Simulation summary

According to PBEsol ΔSCF on r²SCAN+rVV10 geometries, a C atom (bonded to 3 H and C; 2.9 Å above the adsorbate-free surface's top heavy atom) of intact adsorbed AlEt3 on Mo(110) slab with a p(2×1) array of O adatoms in threefold-coordinated hollows (½ monolayer) (surface coverage 0.89 nm⁻²) (remark: its lab check passed, but had no case like this; at best metastable, as a reacted form is lower) has a BE(C 1s) relative to the Fermi edge with single-line experimental calibration of 284.23 eV. At the HSE06 ΔSCF on r²SCAN+rVV10 geometries level, a C atom (in C4H10Al; bonded to 3 H and C; one of 2 alike) of reacted AlEt3 (split into C4H10Al (on O) and C2H5 (on Si)) on a-SiO2 (4.1 OH/nm²) (surface coverage 0.69 nm⁻²) (remark: its lab check passed, but had no case like this; one small patch, and a learned potential made the glass; the surface is metastable, as it has a lower form; other products may be lower) shows a binding energy Eb of the carbon 1s level with respect to the vacuum level of the surface without adsorbates (calibrated to one measured line) of 289.93 eV.